Calculated properties

crystal	symmetry	system	theory	result	expt.
Ge3C	P3m1	(11-20) surface plane, thickness t = 7.2 Å	revPBE+D3(BJ)	ionization energy 4.3 eV	-
Pd	-	-	DFT (LDA)	Hill shear modulus 54.49 GPa; VRH Young's modulus 151.7 GPa; C11 269.7 GPa; C12 215.9 GPa; C44 87.08 GPa; highest Γ-point phonon frequency of the simulation cell 237.9 cm⁻¹	shear modulus = 48 GPa (polycrystal, 298 K), Young's modulus = 112 GPa, C11 = 227.1 GPa (fcc, 298 K), C12 = 176.1 GPa (0 K, adiabatic), C44 = 72 GPa (single crystal)